First-principles data

With r2SCAN meta-GGA, we obtain for As on Si's site next to S on O's site in alpha-quartz SiO2 (space group P3221) (in its lowest form at each charge) (remark: not checked against measurements) a charge-state transition level (+/0) referenced to the VBM of 3.31 eV, a pressure derivative of the (+1/0) level position above the valence-band maximum of 82 meV/GPa and a pressure derivative of the (+1/0) level depth below the conduction-band minimum of 11 meV/GPa. Calculations on substitutional S in diamond-cubic germanium (lowest-energy configuration for each charge state) with DD-r2SCAN yield a charge-state transition level (2+/+) referenced to the VBM of 0.12 eV, a pressure derivative of the (+2/+1) level position above the valence-band maximum of 8 meV/GPa and a pressure derivative of the (+2/+1) level depth below the conduction-band minimum of 41 meV/GPa. Experiment gives Ge (Fd-3m) a defect level below the conduction band of 280 meV (for S, substitutional double donor, neutral state D0 (0/+)).